{"formula": "LaPdPb", "sg": "P-62m", "case": "(10-10) surface, 20.1 Å film", "xc": "r2SCAN", "surface energy [J/m²]": 1.02}
{"formula": "In₃Mg₂Ca₃", "sg": "Immm, #71", "case": "(010) facet, 9.8 Å thick", "xc": "PET-OMat-S (machine-learned potential)", "surface energy [J/m²]": 0.56}
{"formula": "Mo₃Nb₂Ta", "sg": "Amm2, #38", "case": "(010) facet, 6.4 Å thick", "xc": "HSE06", "remark": "doubtful: it includes the strain energy of another functional's geometry", "surface energy [J/m²]": 3.37}
{"formula": "Bi₃Se₃O", "sg": "P6₃/m, #176", "case": "(0001) facet, 6.0 Å thick", "xc": "r2SCAN", "surface energy [J/m²]": 0.23}
{"formula": "Pd₂PtFe₉", "sg": "P3̄m1, #164", "case": "(0001) facet, 12.7 Å thick", "xc": "EAM (force field)", "surface energy [J/m²]": 1.43}
{"formula": "In2PSb", "sg": "Ima2", "case": "(010) surface, 11.0 Å film", "xc": "PBEsol", "surface energy [J/m²]": 0.45}
{"formula": "TlTbSe₂", "sg": "R3̄m, #166", "case": "(112̄0) facet, 4.1 Å thick", "xc": "PBEsol", "surface energy [J/m²]": 0.51}
{"formula": "Ba₂PoMnO₆", "sg": "Fm3̄m, #225", "case": "(110) facet, 5.8 Å thick", "xc": "vdW-DF-C09", "remark": "not the ground state; doubtful: it includes the strain energy of another functional's geometry", "surface energy [J/m²]": 1.26}
{"formula": "NbTi", "sg": "P4/mmm, #123", "case": "(110) facet, 14.5 Å thick", "xc": "PBEsol", "surface energy [J/m²]": 2.18}
{"formula": "AlB₂As₃", "sg": "I4̄m2, #119", "case": "(100) facet, 5.3 Å thick", "xc": "rSCAN", "remark": "doubtful: it includes the strain energy of another functional's geometry", "surface energy [J/m²]": 1.11}
{"formula": "CrV", "sg": "Cmmm, #65", "case": "(010) facet, 6.2 Å thick", "xc": "LDA", "remark": "doubtful: it includes the strain energy of another functional's geometry", "surface energy [J/m²]": 3.48}
{"formula": "Cu₃AuPd₂", "sg": "P4/mmm, #123", "case": "(110) facet, 4.3 Å thick", "xc": "HSE12s", "remark": "doubtful: it includes the strain energy of another functional's geometry", "surface energy [J/m²]": 1.22}
{"formula": "IrNi2Sb6", "sg": "P-31m", "case": "(10-11) surface, 11.3 Å film", "xc": "HSE06", "remark": "doubtful: it includes the strain energy of another functional's geometry", "surface energy [J/m²]": 0.94}
{"formula": "ZnRh₄Hf₂Sc", "sg": "R3̄m, #166", "case": "(101̄0) facet, 3.9 Å thick", "xc": "PBEsol", "surface energy [J/m²]": 2.12}
{"formula": "AlZnCu₄", "sg": "C2/m, #12", "case": "(010) facet, 3.5 Å thick", "xc": "HSE06", "remark": "doubtful: it includes the strain energy of another functional's geometry", "surface energy [J/m²]": 1.44}
{"formula": "magnesium sesquicarbide", "sg": "Pnnm, #58", "case": "(001) facet, 5.6 Å thick", "xc": "PET-MAD-S 1.6 (machine-learned potential)", "surface energy [J/m²]": 1.14}
{"formula": "Ti2Ga", "sg": "Cmcm", "case": "(001) surface, 11.3 Å film", "xc": "LDA", "remark": "doubtful: it includes the strain energy of another functional's geometry", "surface energy [J/m²]": 2.10}
{"formula": "Ag₅Pd₂La₄", "sg": "P2/m, #10", "case": "(100) facet, 7.4 Å thick", "xc": "PBEsol", "surface energy [J/m²]": 1.15}
{"formula": "ordered Sr₀.₈Ca₀.₂Te", "sg": "I4/mmm, #139", "case": "(110) facet, 13.1 Å thick", "xc": "LDA", "remark": "doubtful: it includes the strain energy of another functional's geometry", "surface energy [J/m²]": 0.43}
{"formula": "IrHf₂Si₂", "sg": "Immm, #71", "case": "(100) facet, 3.8 Å thick", "xc": "HSE06", "remark": "doubtful: it includes the strain energy of another functional's geometry", "surface energy [J/m²]": 2.64}
{"formula": "Cu₂PtFe", "sg": "I4̄m2, #119", "case": "(100) facet, 5.5 Å thick", "xc": "r2SCAN+rVV10", "remark": "doubtful: it includes the strain energy of another functional's geometry", "surface energy [J/m²]": 2.29}
{"formula": "AlZr₂N", "sg": "R3̄m, #166", "case": "(112̄0) facet, 4.8 Å thick", "xc": "r2SCAN+rVV10", "surface energy [J/m²]": 2.07}
{"formula": "MgNaSb", "sg": "P4/nmm, #129", "case": "(101) facet, 11.8 Å thick", "xc": "PBEsol", "surface energy [J/m²]": 0.66}
{"formula": "VSn2", "sg": "P6422", "case": "(0001) surface, 4.9 Å film", "xc": "HSEsol", "remark": "doubtful: it includes the strain energy of another functional's geometry", "surface energy [J/m²]": 0.65}